Zr3V2C5 in R-3m, neutral Zr vacancy (site 1 of 2), 40-atom cell by r2SCAN meta-GGA → mean outward shift of the defect site's first shell of neighbours 0.064 Å, largest shift of a host atom 0.160 Å
Ti₄Mo₂CoNi in I4/mmm by LDA (VWN) (remark: doubtful: it includes the strain energy of another functional's geometry) → energy of mixing from Ti2MoNi and Ti2MoCo in the P4/mmm structure -5.400 meV/atom
TaRh in P4/nmm, neutral Oᵢ center, supercell of 32 atoms by r2SCAN meta-GGA → density of states within about 0.4 eV of the Fermi level 0.767 states/eV per atom
Ti3InAl4N8 in P3m1 by PET-OMat-S (machine-learned potential) → bulk modulus 169 GPa
GaSi3C3N in Pm, Ge substituting for C (site 2 of 3), 1 in 12 by DFT-LDA → calculated widest gap near the Fermi level 2.098 eV, calculated gap between filled and empty levels 2.098 eV
MgCo₆Zn₆ in C2/m, Au_Co center (site 1 of 2), substitution level 1/12 by DFT-LDA → density of states within about 0.4 eV of the Fermi level 0.869 states/eV per atom, spin polarisation near the Fermi level -53.49 %, net spin moment of the cell 12.82 μB, largest spin moment on one atom 1.340 μB
SrIrZnO₅ in C2/c by r2SCAN meta-GGA → lattice constant a 6.664 Å, lattice constant b 9.378 Å, lattice constant c 7.287 Å
HgAl₂Te₂Se₂ in P1 by DFT-LDA → volume 28.0 Å³/atom
Cd₃ZnS₂Se₂ in Amm2, neutral Va_Cd center (next to 4 S and 2 Se), supercell of 32 atoms by DFT (PBEsol) → mean outward shift of the defect site's first shell of neighbours -0.052 Å, largest shift of a host atom 0.423 Å
Mn₂FeAs in F4̄3m by r2SCAN meta-GGA (remark: doubtful: it includes the strain energy of another functional's geometry) → energy of formation 0.06 eV/atom
Al₂CO in P4̄m2, neutral Va_O center, pure-element reservoirs, 32-atom supercell by PBEsol+D3 (remark: doubtful: it includes the strain energy of another functional's geometry) → defect formation energy 6.20 eV
FeCoPt4Ni2 in I4/mmm, (100) surface, 9.5 Å film by r2SCAN meta-GGA → work function 5.12 eV
HfPdCu in I4mm, (100) surface, 8.4 Å film by r2SCAN meta-GGA → surface energy 2.37 J/m2
hexagonal Ti₃Sn by optB88-vdW → density of states within about 0.4 eV of the Fermi level 1.280 states/eV per atom
Ir₄Rh in R3̄m, (101̄1) surface plane, 7.0-Å-thick slab by DFT (PBEsol) → calculated band gap 0.00 eV
HfRhGe in P6̄2m, (101̄0) surface plane, 22.7-Å-thick slab by MS-B86bl → density of states within about 0.2 eV of the Fermi level 0.619 states/eV per atom
Ti3Ir2CuGaAl2 in Amm2, neutral Ti-on-Ir antisite, 27-atom cell, from the pure elements by SevenNet-0 (machine-learned potential) → defect formation energy 1.67 eV
Y4SiGeS2 in I-4m2, P substituting for Ge, 1 in 4 by r2SCAN meta-GGA → lattice constant a 5.699 Å, lattice constant c 11.44 Å, mean distance from the doped site to its 6 nearest neighbours 2.835 Å, change in volume per atom -0.736 %
MnAu₂Al in P6₃/mmc, neutral Al_Mn center, supercell of 32 atoms by r2SCAN+rVV10 → density of states within about 0.4 eV of the Fermi level 0.256 states/eV per atom, spin polarisation near the Fermi level -4.56 %, net spin moment of the cell 31.41 μB, largest spin moment on one atom 4.423 μB
ZrTiFe2 in P4/mmm, (110) surface, 6.4 Å film by r2SCAN meta-GGA (remark: doubtful) → density of states within about 0.2 eV of the Fermi level 0.923 states/eV per atom, spin polarisation near the Fermi level -35.09 %, largest spin moment on one atom 2.426 μB
Mo₅S₇SeTe₂, I_Te center (site 2 of 2) in a sheet, 16.7% I substitution by HSE06 hybrid DFT (remark: doubtful) → ionization energy 4.91 eV
BaMgAsH in P4/nmm by HSE06 hybrid DFT → energy of formation -0.94 eV/atom
PdAg₈ in I4/mmm, neutral Agᵢ center, 27-atom supercell, Pd-rich conditions by SevenNet-l3i5 (machine-learned potential) (remark: doubtful: the cell, or its vacuum, may be too small for this result) → defect formation energy 4.08 eV
ZrNi₂Si₂ in I4/mmm, Cr_Zr center, substitution level 1/5 by r2SCAN+rVV10 → density of states within about 0.4 eV of the Fermi level 0.558 states/eV per atom, spin polarisation near the Fermi level 3.25 %, net spin moment of the cell 2.398 μB, largest spin moment on one atom 3.505 μB
Rb2CdFCl3 in Immm, (100) surface, 11.1 Å film by HSE12s (remark: doubtful: it includes the strain energy of another functional's geometry) → surface energy 0.25 J/m2
CaYSeS in R3m, (112̄0) surface plane, 9.9-Å-thick slab by DFT-LDA (remark: doubtful: it includes the strain energy of another functional's geometry) → surface energy 1.12 J/m2
MnAlF5 in Cmcm, Ga substituting for Al, 1 in 6 by r2SCAN meta-GGA → net spin moment of the cell 30 μB, largest spin moment on one atom 4.368 μB
Li₂MgGeTe₄ in I4̄, neutral Cuᵢ center, pure-element reservoirs, 32-atom supercell by MACE-MPA-0 (machine-learned potential) → defect formation energy 0.26 eV
Pt₇Ag₄ in C2/m by HSE06 hybrid DFT → calculated band gap 0.00 eV
Ag₂SnTe₃ in Cmc2₁, (100) surface plane, 6.7-Å-thick slab by HSE06 hybrid DFT → calculated smallest direct gap 1.758 eV
ZrSc₃N₄ in Pm3̄m, neutral Va_Sc center, pure-element reservoirs, 32-atom supercell by rev-vdW-DF2 (remark: doubtful: it includes the strain energy of another functional's geometry) → defect formation energy 6.10 eV
Ir₃Co in I4/mmm by PET-OMat-S (machine-learned potential) → volume 13.6 Å³/atom